the gas-phase electron-impact dissociative ionization e + ReO3H → ReO2H⁺ + O + 2e was studied in PBE0-D3(BJ)//ωB97X-D3(BJ) (remark: not checked against measurements), where its thermodynamic energy threshold E_thr at 0 K equals 15.96 eV.
Within rev-vdW-DF2, CO-covered Al-terminated Al3Ti(110) (cell cross-section 1.4 nm^2) (remark: the surface itself rearranges; at best metastable in rev-vdW-DF2; a forced packing, past saturation) is found to have a work function Φ at 15.0 nm⁻² of 4.90 eV.
A C atom (in C3H9Si; bonded to 3 H and Si; one of 3 alike) of the adsorbed product of the step SiMe3Cl → SiMe3* + Cl* on bare, unpassivated (100) TiN (surface concentration Γ = 0.86 nm⁻²) was studied in PBEsol ΔSCF on r²SCAN+rVV10 geometries (remark: its lab check passed, but had no case like this; the product may have lower forms), where its C 1s binding energy (referenced to the Fermi level, calibrated to one measured line) equals 285.07 eV.
S in place of one Ru atom in the top plane of the stepped Ru(10-15) surface was studied in RPBE on rescaled rev-vdW-DF2 geometries (remark: the same calculation in rev-vdW-DF2 missed its lab check on pure metals), where its formation energy of substitutional S on the Ru site relative to H2S(g) − H2(g) and Ru(s) equals -1.48 eV and its segregation energy relative to the equivalent site 3.9 Å below the surface (negative if this site is favored) equals -3.74 eV.
Within harmonic transition-state theory on rev-vdW-DF2, bond cleavage in Mo(NH)Br2* yielding MoNBr2* and H* on the Mo/N-terminated (001) facet of β-phase Mo2N (remark: this method missed its lab check on barriers; a lower path, on which other bonds change too, may exist) is found to have a log₁₀ of the forward rate constant k_f (s⁻¹) at 200 °C of 2.8, a log₁₀ of the forward rate constant k_f (s⁻¹) at 300 °C of 4.7, a log₁₀ of the forward rate constant k_f (s⁻¹) at 400 °C of 6.1 and a lg(k_rev/s⁻¹) at 300 °C, site-normalised, unit coverages of 1.3.
non-polar orthorhombic (Pbcn) Hf0.5Zr0.5O2 with Al on 3.12% of the cation sites and F on 1.56% of the anion sites (stress-free, one quasi-random Zr16Hf15AlO63F cell) was studied in HSE06 on r²SCAN+rVV10 geometries (remark: not checked against measurements), where its shift of the highest occupied level from its position in the polar Pca2_1 phase, using anion alignment equals -0.33 eV and its conduction band minimum relative to that of the polar Pca21 phase (aligned at the anions) equals 0.09 eV.
The reaction Ga (adatom) + Si (top layer) → Ga (top layer) + Si (adatom) (an adatom's exchange into the top layer) on clean Si(001)-2×1, strained by +3.0% in its plane (2.51 nm² cell) was studied in rev-vdW-DF2//r²SCAN+rVV10 (remark: not checked against measurements; a bare dimer is flat rather than buckled in some state; on this stretched face a flat dimer may be lower), where its reaction barrier equals 1.47 eV.
a near-interface Si dangling bond backed by three N, Si3N4 on the polar faces of GaN (1.0 Å into the amorphous Si3N4 from interface 2, the N face, (000-1), of GaN against Si3N4, total charge 0, reaction: Si-H + NH3 → Si-NH2 + H2) was studied in r²SCAN (remark: one path at one site in one model; not checked against measurements), where its ΔE‡ (forward) equals 2.03 eV, its backward barrier equals 1.19 eV and its energy change of the reaction (products minus reactants) equals 0.84 eV.
Within scalar-relativistic PBE0, an isolated pair of neutral Ti and Sn atoms (lowest electronic state found, classical scattering by the repulsive part of the potential, by centre-of-mass energy) (remark: not checked against measurements) is found to have a σ_MT(E = 100 eV) of 4.58 Å², a σ_MT(E = 300 eV) of 2.75 Å², a σ_MT(E = 1000 eV) of 1.43 Å² and a σ_MT(E = 3000 eV) of 0.734 Å².
Within r²SCAN-D4//ωB97X-D3(BJ), the electron-attachment-induced fragmentation of vapor-phase GeI2 into GeI⁻ and neutral I (remark: not checked against measurements) is found to have a thermodynamic energy threshold E_thr at 0 K of 1.14 eV.
Within r²SCAN ΔSCF on r²SCAN+rVV10 geometries, an O atom (in C6H15O3Si; bonded to C and Si, and to Zn of the surface) of reacted Si(OEt)4 (split into C6H15O3Si (on O and Zn) and C2H5O (on Zn)) on bare amorphous InGaZnO4 (coverage 0.86 per nm²) (remark: not checked against measurements; one small patch, and a learned potential made the glass; other products may be lower) is found to have an O 1s core-level shift (CLS) referenced to O bonded to C and Si in gas-phase tetraethoxysilane of 0.99 eV, an initial-state part of the O 1s shift (relative to O bonded to C and Si in gaseous Si(OEt)4) of 2.41 eV and a final-state (screening) part of the O 1s shift (relative to O bonded to C and Si in gaseous Si(OEt)4) of -1.42 eV.
Within PBEsol, the band of the Al-N stretch of NH2 bonded to Al (mixed with the motion of the slab's own bonds; 2 modes per cell) at the reacting site before the step N-H* + Hf(NEtMe)4 → N-Hf(NEtMe)3* + HNEtMe on (10-10) face of AlN whose topmost Al atoms each carry one NH2 and whose topmost N atoms each carry one H (supercell cross-section 0.9 nm²) is found to have an average length of the stretching bonds of 1.843 Å.
Tricarbonyl(2,3-dimethylbutadiene)ruthenium adsorbed on a full inhibitor layer of (dimethylamino)trimethylsilane (bound by SiMe3(NMe2) + H* → SiC3H9* + C2H7N; 0.7 per nm²) on methylated amorphous SiO2 (a model of SiOCH), with 2.8 Si-CH3 and 1.4 OH per nm² (1.45 nm² cell, gas at 10 Pa) was studied in transition-state theory on ωB97M-V//r²SCAN+rVV10 (remark: not checked against measurements; one patch of a glass that a learned potential made; the slab may have a lower form; with estimated vibrations), where its log10(equilibrium coverage) of the molecularly adsorbed species at 250 °C, as a fraction of sites and with reactions neglected equals -8.9.
Within LAK + Boltzmann transport with a constant mean free path, CoSn-type PbRh (at the r2SCAN equilibrium geometry) (remark: not checked against measurements) is found to have a transverse orbital magnetoresistance Δρ/ρ at Bλ = 100 T nm (averaged over three axes) of 0.70 %, a transverse orbital magnetoresistance Δρ/ρ at Bλ = 1000 T nm (averaged over three axes) of 23 %, a longitudinal orbital magnetoresistance Δρ/ρ at Bℓ = 100 T nm, averaged over three axes of 0.33 % and a longitudinal orbital magnetoresistance Δρ/ρ at Bℓ = 1000 T nm, averaged over three axes of 11 %.
an adlayer of Me-amd on Al-terminated RuAl(100) (1.07 nm² cell, Me-amd: N,N'-dimethylacetamidinate) was studied in rev-vdW-DF2, where its work function Φ at 0.9 nm⁻² equals 2.66 eV, its mean Bader charge per adsorbate at 0.9 per nm² equals -1.00 e, its work function Φ at 1.9 nm⁻² equals 2.26 eV, its mean Bader charge per adsorbate at 1.9 per nm² equals -1.01 e, its work function Φ at 2.8 nm⁻² equals 2.00 eV and its mean Bader charge per adsorbate at 2.8 per nm² equals -1.02 e.
Within PBEsol on r²SCAN+rVV10 geometries, the short-circuited Ru(0001)/Pca2_1-Hf0.5Zr0.5O2(111)/Ru(0001) heterostructure (6 cation layers, ordered alloy, hcp Ru strained to match the film, abrupt interfaces, single domain, P referenced to cubic fluorite, 1/2 extra O per outermost cation at the top interface, P pointing away from that interface) (remark: not checked against measurements) is found to have a shift in the top-electrode electron injection barrier, referenced to the stoichiometric interface of 0.44 eV.
the gas-phase reaction SnCl2 + HF → SnFCl + HCl was studied in CCSD(T)//PBE0-D3(BJ) (remark: not checked against measurements), where its ΔH(298 K) of reaction equals 23.2 kJ/mol.
Ge-Ge cleavage by HF2⁻(aq) in SiGe modeled as the Ge(SiH3)2(OH)-GeH3 cluster (direct mechanism with no adduct intermediate, 3 additional explicit waters, etchant concentration 1 mol/L) was studied in ωB97M-V/C-PCM//B3LYP-D4 (remark: this method missed its lab check; in ωB97M-V/SMD it lies below a neighboring minimum, so is no barrier from that side), where its Gibbs free energy of TS3 (H transfer) relative to the separated reactants at 25 °C equals 121.9 kJ/mol.
Ru_Al in NiAl(110) (top surface layer, Al/Ni-terminated) was studied in RPBE on rescaled rev-vdW-DF2 geometries (remark: the same calculation in rev-vdW-DF2 missed its lab check on pure metals), where its E_sub (Ru replacing Al, solid Ru and Al as references) equals 2.12 eV and its segregation energy relative to the equivalent site 4.2 Å below the surface (negative if this site is favored) equals 0.16 eV.
Within r²SCAN+rVV10, the reaction BuSH → C4H9S* + H* (by C-H scission; BuSH = butanethiol) on clean (111) facet of Rh (simulation cell cross-section 0.99 nm²) (remark: not checked against measurements; r2SCAN+rVV10's magnetism here may be an artefact) is found to have an energy of the adsorbed products relative to the separated reactants, with surface annealing of -1.89 eV.
N on O's site in amorphous Ga-Zn oxide (Ga:Zn = 1:5) (at an O site originally bonded to Ga at 1.87 Å, Zn at 2.02 Å, Zn at 2.03 Å, Zn at 2.12 Å) was studied in HSE06 (remark: a learned potential made the glass; not checked against measurements, and a related check on crystals missed; the RPA puts such levels lower in energy; one site in one model), where its (-1/+1) transition level below the conduction band equals 1.20 eV.
Within RPBE//r²SCAN+rVV10, the etch step HCl(g) → Cl (on 2 Sr) + H (on 1 OH) (HCl splitting its H-Cl bond, starting over Sr and O) on hydroxylated tetragonal SrTiO3(001), SrO-ended, with 3.3 OH that bridge two Sr and 3.3 lattice OH per nm² (1.21 nm^2 surface supercell) (remark: not checked against measurements; the surface is metastable, as it has a lower form) is found to have a ΔE from the separated reactants to the product of -1.33 eV and a reaction energy of the same dissociation from separated reactants to the lowest-energy product found (bonding may differ from the equation) of -1.45 eV.
Within harmonic transition-state theory on RPBE//rev-vdW-DF2, hydrogen transfer from adsorbed CH3C(CH)CH to the N-terminated ε-TaN(10-11) surface to form adsorbed CH3C(C)CH (remark: the barrier may be far too high, as the path may not begin at the reactant's lowest pose) is found to have a log₁₀ of the forward rate constant k_f (s⁻¹) at 200 °C of 3.5, a log₁₀ of the forward rate constant k_f (s⁻¹) at 300 °C of 5.1, a log₁₀ of the forward rate constant k_f (s⁻¹) at 400 °C of 6.2 and a lg(k_rev/s⁻¹) at 300 °C, site-normalised, unit coverages of 3.7.
Within r²SCAN with spin–orbit coupling + a Boltzmann size-effect model, Cu2La in P6/mmm, hexagonal (orientation-averaged, single crystal, diffuse surface scattering (p = 0)) (remark: not checked against measurements; its bulk resistivity comes from a calculation that missed its lab check) is found to have a square-wire resistivity at 295 K and 5 nm linewidth of 44.0 micro-ohm cm, a square-wire resistivity at 295 K and 10 nm linewidth of 31.7 micro-ohm cm, a square-wire resistivity at 295 K and 20 nm linewidth of 25.7 micro-ohm cm and a square-wire resistivity at 295 K and 50 nm linewidth of 22.3 micro-ohm cm.
the electron-attachment-induced fragmentation of vapor-phase AsHBr into AsH⁻ and neutral Br was studied in ωB97M-V//ωB97X-D3(BJ) (remark: not checked against measurements), where its thermodynamic energy threshold E_thr at 0 K equals 1.50 eV.
Ag_3 on 2D hexagonal BN (monolayer) (minimum-energy configuration found, non-reacted with the surface) was studied in rev-vdW-DF2 (remark: the same calculation in r2SCAN+rVV10 missed its lab check), where its energy gain per atom on clustering of isolated adatoms (positive if clustering is favourable) equals 0.90 eV, its energy to remove one atom from the cluster as an isolated adatom equals 0.86 eV, its energy per atom relative to the bulk metal equals 1.68 eV and its cluster binding energy per atom with respect to atoms in vacuum (> 0 if bound) equals 1.09 eV.
gaseous GeOCl2 (name: dichlorooxogermanium) was studied in ωB97M-V//ωB97X-D3(BJ), where its O(2p) character of the hole left by vertical ionisation equals 88 %, its Cl(3p) character of the hole left by vertical ionisation equals 8 % and its r_rms (ionized orbital, vertical ionization) equals 1.2 Å.
dissociation of adsorbed Al(CH3)2Cl2 into Al(CH3)2Cl* and Cl* on Al-terminated Al3Ta(110) was studied in harmonic transition-state theory on RPBE//rev-vdW-DF2 (remark: an earlier saddle may be higher), where its log₁₀ of the forward rate constant k_f (s⁻¹) at 200 °C equals 5.3, its log₁₀ of the forward rate constant k_f (s⁻¹) at 300 °C equals 6.6, its log₁₀ of the forward rate constant k_f (s⁻¹) at 400 °C equals 7.6 and its lg(k_rev/s⁻¹) at 300 °C, site-normalised, unit coverages equals 7.2.
A C atom (bonded to 3 H and C; one of 2 alike) of intact adsorbed iPrOH on bare W(110) (coverage 0.88 per nm²) was studied in RPBE ΔSCF on r²SCAN+rVV10 geometries (remark: not checked against measurements; the hole is probably overscreened in this small cell), where its core-level C 1s binding-energy shift (relative to C bonded to 3 H and C in gaseous iPrOH, after adding the adsorbate-free surface's work function) equals -0.59 eV.
Within rev-vdW-DF2, H adatom on the Mo(110) surface with an initial (CH3)3CN areal density of 2.9 nm⁻² (cell cross-section 1.75 nm^2) (remark: this method missed its lab check on clean surfaces; the clean surface's cell may differ in width) is found to have a change in adsorption energy relative to the clean surface (positive = weaker binding) of -0.06 eV.
the reaction TiCpCl2* → TiCl2* + (Cp)* on Si-terminated C49-TiSi2(021) (axes a < c < b) was studied in harmonic transition-state theory on r²SCAN+rVV10//rev-vdW-DF2 (remark: the same calculation in rev-vdW-DF2 missed its lab check on barriers; the surface itself rearranges; a much lower path may exist; DFT didn't follow the whole path), where its log₁₀ of the forward rate constant k_f (s⁻¹) at 200 °C equals -7.6, its log₁₀ of the forward rate constant k_f (s⁻¹) at 300 °C equals -3.9 and its log₁₀ of the forward rate constant k_f (s⁻¹) at 400 °C equals -1.3.
the gas-phase protolysis SiHCl3 + HCl → SiCl4 + H2 was studied in ωB97M-V//ωB97X-D3(BJ), where its Eckart tunneling coefficient of the highest-lying transition state at 100 °C equals 2, its Eckart tunneling coefficient of the highest-lying transition state at 200 °C equals 1.5, its Eckart tunneling coefficient of the highest-lying transition state at 300 °C equals 1.3 and its Eckart tunneling coefficient of the highest-lying transition state at 400 °C equals 1.2.